Simulation summary

With PBE0-D3(BJ)//ωB97X-D3(BJ), we obtain for the gas-phase dissociation BF3(PMe3) → BF2(PMe3) + F (remark: not checked against measurements) a bond dissociation energy at 0 K of 6.69 eV.
Calculations on Br on N's site in wurtzite GaN (space group P63mc) (charge +2, no free-carrier scattering, 1e20 defects/cm³, averaged over directions) with HSE06 (partly with r²SCAN force constants) + T-matrix and Boltzmann transport (remark: the same calculation in r2SCAN missed its lab check on dopants that give free carriers; the defect's scattering is probably a little low) yield a reduction of the lattice thermal conductivity at 300 K of 58 % and an added thermal resistivity at 300 K of 5.8 m K/kW.
Calculations on monoclinic (P21/c) HfO2 with Mg on 3.12% of the cation sites and compensating vacancies on 1.56% of the O sites (clamped to the polar phase's (111) plane at -1% biaxial strain, in its own lowest orientation, one quasi-random Hf31MgO63 cell) with LDA (remark: not checked against measurements; the monoclinic phase is strongly distorted) yield a calculated band gap (counting any defect levels) of 3.96 eV.
With HSE06 on r²SCAN geometries, we obtain for an O atom (bonded to 3 In and 1 Ga; to 2 In and 1 Ga without the defect; 3.09 Å from the defect) at interstitial H (charge +1; as a hydroxyl; nearest metals Zn at 2.3 Å, In at 2.6 Å, Ga at 2.7 Å, In at 2.7 Å and In at 2.9 Å) in amorphous 4:1:1 indium-gallium-zinc oxide (remark: such values missed their lab check; a learned potential made the glass; includes a lasting rearrangement of the glass) a quadrupole coupling C_Q of ¹⁷O of 3.43 MHz.
With r²SCAN + T-matrix and Boltzmann transport, we obtain for strontium at the magnesium position in B1 MgO (neutral, 1e20 defects/cm³) (remark: this method missed its lab check) a lattice thermal conductivity at 300 K (with only the defect's mass change) of 44.6 W/(m K) and a lattice thermal conductivity at 300 K (with only the defect's force-constant change) of 42.9 W/(m K).
Calculations on the gas-phase reaction PH2(CF3) → PH + CHF3 with CCSD(T)//PBE0-D3(BJ) (remark: not checked against measurements) yield a reaction enthalpy at 298 K of 170.9 kJ/mol.
Calculations on Rh(111): cyclo[CH$_2$CH$_2$CH$_2$CH$_2$CH]* → cyclo[CH$_2$CH$_2$CH$_2$CHCH]* + H* with rev-vdW-DF2 (remark: the saddle is mainly another motion than the bond's breaking) yield a C-H distance in the transition state (breaking bond) of 1.16 Å, a magnitude of the transition state's imaginary frequency (rigid slab) of 118 cm-1, a net Bader charge on the adsorbate in the transition state of 0.02 e and a zero-point correction to the forward barrier of -0.02 eV.
With ωB97X-D3(BJ), we obtain for gaseous SiMe3(CH2tBu) (name: trimethyl(neopentyl)silane) a zero-point energy of 7.152 eV.
Calculations on the reaction H(g) + H* → H2(g) (abstraction by a radical) at a surface In atom on H-precovered InN(0001) (H on three top atoms in four, 1.30 nm² cell) with HSE06-D3(BJ)//r²SCAN+rVV10 (remark: not checked against measurements) yield a reaction energy (from the separated reactants to the separated products) of -2.01 eV, a reaction energy (from the separated reactants to the adsorbed products, before desorption) of -2.19 eV and a desorption energy of the gaseous product of 0.18 eV.
With transition-state theory on r²SCAN-D4//PBE0-D3(BJ), we obtain for the gas-phase reaction Te(NMe2)2 + H2O → Te(NMe2)(OH) + HNMe2 (remark: not checked against measurements; the barrier from the reactants' complex may be much higher) a log10 of the rate per molecule in s⁻¹ under 100 Pa of the co-reactant (200 °C) of 0.4, a log10 of the rate per molecule in s⁻¹ under 100 Pa of the co-reactant (300 °C) of 0.8 and a log10 of the rate per molecule in s⁻¹ under 100 Pa of the co-reactant (400 °C) of 1.1.
Calculations on a Zn atom (bonded to 5 O; to 6 O without the defect; 2.51 Å from the defect) at an O vacancy (charge 0; the missing O was bonded to 1 In and 3 Zn; nearest metals In at 1.7 Å, Zn at 2.0 Å, Zn at 2.3 Å, Zn at 2.5 Å and Zn at 3.4 Å) in amorphous 3:1:2 indium-gallium-zinc oxide with LAK on r²SCAN geometries (remark: such values missed their lab check; a learned potential made the glass; it may ionize in a larger cell) yield a quadrupole coupling C_Q of ⁶⁷Zn of 26.9 MHz.
With r²SCAN-D4//ωB97X-D3(BJ), we obtain for the gas-phase dissociation SiMe3(iBu) → SiMe2(iBu) + CH3 (remark: not checked against measurements) a bond dissociation energy at 0 K of 3.58 eV.